α-Bi2SeO5 (space group Aem2) was studied in PBEsol+D3, where its computed maximum bandgap in the neighbourhood of the Fermi energy equals 2.822 eV and its computed E_gap (HOMO-LUMO) equals 2.822 eV.
Within DFT-r2SCAN, a neutral gallium vacancy defect in rhombohedral Sc3Rh4Ga (space group No. 166) (32-atom supercell, referenced to the pure elements) is found to have a formation energy E_f of 3.08 eV.
Within r2SCAN+SOC, substitutional magnesium on the indium site in hexagonal Pd2InSb (space group No. 187) (site fraction 1/8) is found to have a DOS near EF (about ±0.4 eV) of 0.456 states/eV per atom.
Within DFT-r2SCAN, Ta substituting for Pt in CoPt3 (space group Pm-3m) (1 in 24) is found to have a DOS near EF (about ±0.4 eV) of 0.738 states/eV per atom, a spin polarization near the Fermi level of -25.89 % and a max. atomic spin moment ms of 2.269 μB.
the (10-11) rhombohedral Co4Pd surface (space group No. 166) (film 4.4 angstroms in thickness) was studied in DFT-PBEsol, where its work function Φ equals 4.73 eV.
Within DFT-HSE06, a neutral nitrogen vacancy defect (4-fold site) in monoclinic Li4Ca3Si2N6 (space group No. 12) (30-atom supercell) is found to have a computed maximum bandgap in the neighbourhood of the Fermi energy of 1.609 eV, a computed E_gap (HOMO-LUMO) of 0.845 eV, a total spin moment per cell of 1 μB and a max. atomic spin moment ms of 0.072 μB.
monoclinic Lu4Te3S3O (space group No. 5) was studied in MACE-MPA-0 (machine-learned potential), where its ΔHf equals -1.83 eV/atom.
Within DFT-PBEsol, rhombohedral W4C3 (space group No. 166) is found to have a DOS near EF (about ±0.2 eV) of 0.481 states/eV per atom, an isotropic shear modulus μ (Hill approximation) of 155.1 GPa, a VRH Young's modulus of 407.5 GPa, a C11 of 577.9 GPa, a C12 of 236.6 GPa and a C13 of 270.5 GPa.
The (110) surface of MgLaYAg (space group P4mm) (10.6 Å film) was studied in WC (remark: doubtful: it includes the strain energy of another functional's geometry), where its surface energy σ equals 0.97 J/m2.
Within r2SCAN+SOC, substitutional bismuth on the antimony site in hexagonal Zr3Ti3GaSb2 (space group No. 189) (site fraction 1/6) (remark: doubtful: it includes the strain energy of another functional's geometry) is found to have an energy of substitution of 1.12 eV.
the (110) monoclinic Ca2Ni3O8 surface (space group No. 12) (film 10.0 angstroms in thickness) was studied in r2SCAN+rVV10, where its VBM depth below vacuum equals 5.43 eV.
Within DFT-r2SCAN, orthorhombic B6AlInSb6As2 (space group No. 42) is found to have a ρ of 5.650 g cm⁻³, a mean NN distance of 2.298 Å, a lattice parameter along the a axis of 7.571 Å, a lattice parameter b of 7.622 Å, a lattice parameter c of 22.15 Å and an average distance from Al to its 4 nearest neighbors of 2.523 Å.